DFT results

r²SCAN+U gives Rb16Fe15VF48 in Fmmm a max. atomic moment of 3.46 μB, a μ<sub>0M</sub> of 0.07 T and a magnetic energy difference ΔE = E<sub>other</sub> − E<sub>FM</sub> (lowest-energy other order) of -29 meV per magnetic atom. HSE06 gives Ag<sub>3</sub>InGa<sub>20</sub>S<sub>32</sub> in No. 121 a cell volume per atom of 22.9 Å³/atom. RPBE gives CaPd<sub>5</sub>Ge<sub>2</sub>(103) surface in No. 71 an energy of hydrogen adsorption with the revised Perdew–Burke–Ernzerhof (RPBE) functional of -0.31 eV. r2SCAN predicts that YIn<sub>2</sub>Sn in No. 123 has a crystal density of 7.24 g/cm³, an E<sub>hull</sub> (compound itself excluded from the hull) of 12 meV atom⁻¹, an energy of cohesion of 3.54 eV atom⁻¹ and a density of states at the Fermi level of 0.42 per eV per atom. the study of doping limits (r²SCAN, against HSE06's band edges) gives Ba<sub>3</sub>Mo<sub>2</sub>O<sub>9</sub> in No. 167 an n-type Fermi-level limit below E<sub>C</sub> of -0.31 eV and a p-type doping limit above the VBM of 1.40 eV. a hydrogen-like model (on r²SCAN+rVV10's band mass) predicts that Si on Ga's site in Ga7AlSb8 in F-43m (remark: a hydrogen-like estimate) has a donor level below the CBM (HSE06) of 0.01 eV and a HSE06 ionization energy of the deepest defect level, measured from the nearer band edge of 0.01 eV. r²SCAN+U gives Y<sub>4</sub>Mo<sub>4</sub>O<sub>11</sub> in No. 55 an elastic shear modulus of 61 GPa and an elastic modulus of 159 GPa. r2SCAN gives KPtAs in No. 194 a magnetic moment of 0.00 Bohr magnetons per atom. r2SCAN predicts that Pd2AgAu in R3m has a magnetic moment of 0.00 Bohr magnetons per atom. r²SCAN+rVV10 gives CaSbS<sub>2</sub>Br in No. 12 a cell volume per atom of 26.6 Å³/atom. r2SCAN predicts that the neutral Sn vacancy (VSn) in HfSnO<sub>4</sub> in No. 13 has a total magnetic moment change ΔM upon vacancy formation of 0.00 μB. r2SCAN predicts that CaY5In3 in P63/mcm has an elastic shear modulus of 33 GPa and an elastic modulus of 83 GPa.